Simulation summary

According to rev-vdW-DF2, the reaction AlH(CH3)* → AlH* + CH3* on Al-terminated D0₂₃-ZrAl3(110) has a stretched Al-C bond length in the TS geometry (bond breaking) of 2.62 angstrom, a magnitude of the imaginary vibrational wavenumber at the saddle point, slab kept rigid of 54 cm⁻¹, a net adsorbate charge at the transition state from Bader analysis of -0.75 e and a ΔZPE‡ (forward) of -0.03 eV.

According to r²SCAN, cobalt aluminide (CoAl) (Pm-3m) (isotropic in-plane tensile strain, (100) orientation, out-of-plane lattice spacing optimized) (remark: run without spin, though a magnetic state lies lower at the highest stress) has a minimum acoustic tensor eigenvalue ρv² under 4% biaxial strain of 27.3 GPa.

At the B2GP-PLYP-D3(BJ)//ωB97X-D3(BJ) level, the gas-phase dissociative electron attachment e⁻ + SbCl2(NEt2) → SbCl(NEt2)⁻ + Cl (remark: not checked against measurements) shows a thermochemical threshold at 0 K of 1.98 eV.

According to HSE06 ΔSCF on r²SCAN+rVV10 geometries, a surface Al atom (bonded to 3 O, and to N of the adsorbate; 2.2 Å below the adsorbate-free surface's top heavy atom) beside the adsorbed product of the step O-H* + Zr(NMe2)4 → O-Zr(NMe2)3* + HNMe2 on chlorinated α-Al2O3(0001) slab with a terminal Cl density of 5.1 nm⁻² and a bridging OH density of 5.1 nm⁻² (surface coverage 0.73 nm⁻²) (remark: its lab check passed, but had no case like this; its calibration, in a metal, may not carry over; the product may have lower forms) has an Al 2p3/2 binding energy (referenced to the vacuum level of the adsorbate-free surface, calibrated to one measured line) of 81.05 eV.

According to HSE06 ΔSCF on r²SCAN+rVV10 geometries, a surface Ti atom (bonded to 5 O, and to As of the adsorbate; 0.8 Å below the adsorbate-free surface's top heavy atom) beside intact adsorbed AsH3 on clean (101) face of TiO2 in the anatase structure (surface coverage 0.86 nm⁻²) (remark: its lab check passed, but had no case like this; its calibration, in a metal, may not carry over; less sure for a transition metal in a compound) has a Ti 2p3/2 binding energy (referenced to the vacuum level of the adsorbate-free surface, calibrated to one measured line) of 463.51 eV.

According to r²SCAN on r²SCAN+rVV10 geometries, Tc-doped 2H-MoS2 (P63/mmc) with 4.17% of Mo sites substituted (7.7×10²⁰ cm⁻³) (bulk van der Waals crystal, ordered neutral dopants, lattice fixed at undoped-host r2SCAN+rVV10 values, mm2 (C2v) site, without spin-orbit coupling) (remark: not checked against measurements; another form is close in energy, and other methods may prefer it; one dopant per cell can't show mixed charge states) has a no. of free carriers per dopant (host conduction or valence band) of 0.00.

At the RPBE//rev-vdW-DF2 level, the reaction IrCp(CO)2* + O* → Ir(cyclo[CCHCHCHCH])(CO)2* + OH* on Ir(111) precovered with 7.4 O per nm² (slab area 1.61 × 10⁻¹⁴ cm² per cell) (remark: it binds differently on the clean surface; the clean surface's cell may differ in width) shows a transition-state energy relative to that on the clean surface, both referenced to the gas phase of 2.62 eV.

At the HISS level, interstitial O in amorphous In-Ga-Zn oxide (In:Ga:Zn = 2:1:2) (mean over sites) (remark: a learned potential made the glass; not checked against measurements; it may sooner change its charge at some sites; a lower hop is often missed) shows a lowest single-hop barrier (charge -2, the spare oxide ion moves on) of 0.60 eV.

According to r²SCAN molecular dynamics, a primary knock-on tellurium atom in antimony telluride (Sb2Te3) (tetradymite structure, recoil atom with 6 Sb bonds, 140-atom supercell at 0 K, r2SCAN+rVV10 equilibrium lattice, kicked along [0.09 0.91 -1 -0.23], 41° off the nearest bond, line of flight 0.9 Å from the Te atom 4.3 Å ahead, one trajectory, recoil energy 17.2 eV) has a distance between the recoiling atom and its original site 885.48 fs into the recoil of 3.94 angstrom and a distance between the recoiling atom and its original site 1320.48 fs into the recoil of 3.83 angstrom.

According to r²SCAN, a Si vacancy near the interface of Al2O3 on Si(001) (4.6 Å into the Si from interface 2, the lower (001) face of Si against Al2O3, at a site bonded to 4 Si) (remark: one site in one model; one charge is only metastable; the same calculation in HSE06 missed its lab check) has a trap energy ET − EV for the +2/+1 transition, referenced to the Si valence band of -0.32 eV and a trap energy ET − EV for the +1/0 transition, referenced to the Si valence band of -0.08 eV.

At the PBEsol at r²SCAN's lattice level, the (F_O–P_Si) defect complex in sinoite (disilicon dinitride oxide) (charge -2, C1 symmetry, atom: the defect's F, with 1 Si as neighbours) shows an Einstein wavenumber ν̃_E in the stiffest direction with the remaining atoms held fixed of 711 cm⁻¹.

According to r²SCAN+rVV10, the reaction 1/2 H2(g) → H(surface) on H/Ru(10-10) with 8.7 H atoms nm⁻² adsorbed on the originally clean surface (periodic surface cell, 0.92 nm² in area) (remark: this method missed its lab check; its electronic state is in doubt; r2SCAN+rVV10's magnetism here may be an artefact) has an average reaction energy from zero to this coverage of -0.65 eV and a ΔEr averaged over the coverage interval starting at 6.5 nm⁻² and ending at this coverage of -0.67 eV.

At the r²SCAN+rVV10 level, Mn on Al's site in GaAlSb2 (P-4m2) (an ordered alloy) shows a d_min(Mn–Sb), q = 0 of 2.65 angstrom, a manganese displacement from the lattice site in the 0 charge state of 0.01 angstrom, a d_min(Mn–Sb), q = -1 of 2.67 angstrom and a manganese displacement from the lattice site in the -1 charge state of 0.01 angstrom.

At the r²SCAN+rVV10 level, a free film of α-PbO2-type (Pbcn) GeO2 (in H2O at Δμ = -1.0 eV (reference: free H2O molecule at 0 K), bulk-plus-surface energy model only) (remark: this method missed its lab check; rough under about 2 nm) shows a thickness below which it is more stable than the rutile (P42/mnm) phase (at that phase's density) of 0.68 nm.

According to harmonic transition-state theory on RPBE//rev-vdW-DF2, the elementary step SiBrI3* → SiBrI2* + I* on the Si-terminated ZrSi2(021) surface, axes c < a < b (remark: an adsorbed state has a lower form, perhaps behind a barrier; no saddle, as the path falls straight to the products; the reactant is unbound in this method, so this means little) has a log10 of the forward rate constant in s⁻¹ at 200 °C of 13.0, a log10 of the forward rate constant in s⁻¹ at 300 °C of 13.1 and a log10 of the forward rate constant in s⁻¹ at 400 °C of 13.1.

At the optB88-vdW//rev-vdW-DF2 level, Ti(CH3)Cl3 on C2H5-covered, Al-terminated Al3Ti(110) (C2H5 coverage 5.7 nm⁻²) (slab area 1.4 × 10⁻¹⁴ cm² per cell) (remark: the same calculation in rev-vdW-DF2 missed its lab check on clean surfaces; an adsorbed state may be short-lived; it binds differently on the clean surface) shows an E_ads − E_ads(clean surface), positive if weaker of 1.73 eV.

According to r²SCAN, Al (fcc) sigma-3 (111)[1-10] symmetric tilt grain boundary containing Zr (one solute per 0.83 nm² of boundary area) (remark: only its sign was checked against measurements; may depend on the cell's size) has a solute-induced change in the work of separation per solute atom in the Rice-Wang model, solute staying where cleavage leaves it (negative = embrittling) of 0.17 eV and a change in work of separation per unit area (solute left in its as-cleaved position) of 0.03 J m⁻².

According to PBEsol on HSE06 geometries, Mn on Ga's site next to Si on Ga's site in wurtzite GaN (P63mc) (charge 0, spin 5/2, about Cs symmetry, nucleus: Ga with 4 N at 1.90 to 1.96 Å, 3.19 Å from the atom with the most spin, mean of 2 alike) (remark: the isotropic part lacks core polarization) has an A_iso(⁶⁹Ga) of 12.0 MHz and a dipolar hyperfine coupling T(⁶⁹Ga) (A∥ = A_iso + 2T) of 0.64 MHz.

At the G0W0@ωB97X-D3(BJ)//ωB97X-D3(BJ) level, gaseous MgCp2 (name: bis(cyclopentadienyl)magnesium) (remark: not checked against measurements) shows an ionization energy of occupied level 2, counted from the highest, degenerate levels grouped of 9.1 eV, an ionization energy of occupied level 3, counted from the highest, degenerate levels grouped of 12.9 eV, an ionization energy of occupied level 4, counted from the highest, degenerate levels grouped of 13.0 eV, an ionization energy of occupied level 5, counted from the highest, degenerate levels grouped of 13.6 eV, an ionization energy of occupied level 6, counted from the highest, degenerate levels grouped of 13.7 eV and an ionization energy of occupied level 7, counted from the highest, degenerate levels grouped of 17.3 eV.

At the LAK on r²SCAN geometries level, an H atom (neighbours In at 1.93 Å (which has 5 O), In at 2.05 Å (4 O); nearest O at 2.56 and 2.58 Å) at an O vacancy with one H 2.2 Å away (charge 0; as H on metal; the missing O was bonded to 2 In and 1 Ga; the metals nearest to the vacant site are Ga at 1.7 Å, In at 2.0 Å, In at 2.4 Å, Ga at 3.4 Å and Zn at 3.5 Å) in non-crystalline In–Ga–Zn oxide with [In]:[Ga]:[Zn] = 3:1:2 (remark: not checked against measurements; a learned potential made the glass; this form is never the stable one in HSE06) shows an isotropic part of the ¹H hyperfine tensor of 114 MHz, a weakest principal hyperfine coupling to the hydrogen-1 nucleus of 109 MHz, a ¹H hyperfine coupling tensor principal component (intermediate in magnitude) of 110 MHz and a principal hyperfine parameter Aii of ¹H (largest in magnitude) of 122 MHz.

According to DD-PBE0 on HSE06 geometries, N on As's site next to Se on As's site in zinc-blende GaAs (F-43m) (charge 0, spin 1/2, about Cs symmetry, nucleus: Se with 4 Ga at 2.53 to 2.70 Å, part of the defect, 2.7 Å from the atom with the most spin) (remark: this charge is never the stable one; the cell is far too small for this state) has an integrated spin magnetization in the atom's Voronoi volume of 0.016 electrons.

At the harmonic transition-state theory on r²SCAN+rVV10//rev-vdW-DF2 level, H abstraction from adsorbed Mo((CH3)3CN)2(N(CH3)2)2, giving Mo((CH3)3CN)2(CH3NCH2)(N(CH3)2)* and H*, on Mo(110) at a CO precoverage of 4.6 nm⁻² (slab area 1.75 × 10⁻¹⁴ cm² per cell) (remark: the same calculation in rev-vdW-DF2 missed its lab check on clean surfaces' barriers; any barrier to entering the layer is left out; may be too fast, as any rise to the separated fragments isn't counted) shows a decadic logarithm of the reactive sticking coefficient at 300 °C in the absence of blocking by the layer of 0.0.

At the RPBE//rev-vdW-DF2 level, the bond-breaking step that turns adsorbed RuH2(PF3) into adsorbed RuH(PF3) plus hydrogen adatom on Al/Ru-terminated RuAl(110) (remark: this method puts whole depositions too far uphill; a ligand is bound by another atom than usual) shows a reaction energy relative to isolated adsorbed species, without coadsorbate interactions of -0.34 eV.

At the PBEsol level, diffusion of the interstitial B along the Σ5 (310)[001] symmetric tilt grain boundary in θ-CuAl2 (remark: not checked against measurements; some host atoms leave their sites in the lowest form) shows a defect formation energy at the boundary minus that of the same defect in bulk CuAl2 of -0.35 eV.

At the RPBE on r²SCAN geometries level, a recoiling Al atom in AlAs (F-43m) (bonded to 4 As, 144-atom cell at 0 K, kicked along [0.27 -0.77 1], 48° from pointing at a bonded neighbour, on a line that passes 1.0 Å from the Al atom 3.9 Å ahead, one trajectory after a recoil of 10.9 eV) (remark: not checked against measurements) shows an excess potential energy ΔE_pot over the pristine lattice at the trajectory's highest-energy snapshot of 8.23 eV.

At the LAK ΔSCF on r²SCAN geometries level, a Ga atom (neighbours O at 1.81, 1.87, 1.87 and 1.93 Å; nearest metal Zn at 2.99 Å) in amorphous In-Ga-Zn oxide (In:Ga:Zn = 1:2:1) (defect-free, quenched sample 7) (remark: not checked against measurements; a learned potential made the glass) shows an EB(Ga 2p) − ⟨EB(Ga 2p, defect-free film)⟩ of 0.22 eV.

According to r²SCAN molecular dynamics, one impact of a neutral 25 eV F atom on unsupported ML h-BN (incident along the normal, on a line that passes 0.71 Å from B at the top and 0.73 Å from N at the top, slab at 0 K) (remark: one trajectory, not a mean) has a max. F depth relative to the highest host atom (positive below, negative above) of 0.63 angstrom, a projectile–B distance of closest approach of 1.06 angstrom, a projectile–N distance of closest approach of 1.23 angstrom, a maximum B recoil energy in the slab of 6.70 eV and a maximum N recoil energy in the slab of 9.99 eV.

At the RPBE ΔSCF on r²SCAN+rVV10 geometries level, an N atom (bonded to 2 C and Si, and to Ta of the surface) of intact adsorbed SiMe3(NMe2) on Ta(110) (clean surface) (surface coverage 0.81 nm⁻²) (remark: not checked against measurements) shows a core-level N 1s binding-energy shift (relative to N bonded to 2 C and Si in gaseous SiMe3(NMe2), after adding the adsorbate-free surface's work function) of 0.67 eV.

According to r²SCAN, H interstitial at the NiAl(110)/wurtzite AlN(000-1) CSL interface with N-terminated AlN (Γ = 1/0.93 atoms/nm², 8:11 interface supercell, twisted by 12.4°, AlN lattice strained 3.7% and -2.7%) (remark: this method missed its lab check; an idealized interface, with no sites tried inside the AlN; the conductor would break within itself first; includes a transfer of charge that parted faces wouldn't have) has a free-surface minus interface segregation energy per solute atom (Rice-Wang, negative = embrittling), with the solute on the AlN fracture surface of -2.35 eV and a segregation-induced change in W_sep per unit area (solute staying on the AlN fracture surface) of -0.41 J m⁻².

According to r²SCAN on HSE06 geometries, the (F_O–Ga_Hf) defect complex in HZO (HfZrO4) (Pc) (polar orthorhombic phase, Hf and Zr in alternate (001) planes, charge +1, spin 1/2, on the O site with 2 Hf and 1 Zr at a mean 2.11 Å, about C1 symmetry, nucleus: O with 1 Ga at 1.95 Å and 2 Zr at 2.05 to 2.20 Å, 2.76 Å from the atom with the most spin) (remark: a lower, rearranged state exists) has a quadrupolar coupling constant χ of oxygen-17 of -2.97 MHz and an integrated spin magnetization in the atom's Voronoi volume of 0.036 electrons.

At the CCSD(T)//ωB97X-D3(BJ) level, cleavage of the Mn(CO)3–Br bond in gas-phase MnBr(CO)3 (remark: not checked against measurements; some of this molecule's thresholds have a large triples correction; spin-contaminated) shows a BDE at 0 K of 3.98 eV.

According to r²SCAN with HSE06 band edges, interstitial Au in FeSi-type RuSi (P213) (in the growth that favours it most, with chemical potentials relative to the elements of 0 eV for Au) (remark: an unsure finite-size correction; a lower state may be missing; not checked against measurements) has a ΔEf(q = +1) with the Fermi energy at the VBM of 6.41 eV, a ΔEf(q = 0) with the Fermi energy at the VBM of 6.78 eV, a ΔEf(q = -1) with the Fermi energy at the VBM of 7.27 eV and a formation energy with the Fermi level at midgap of 6.78 eV.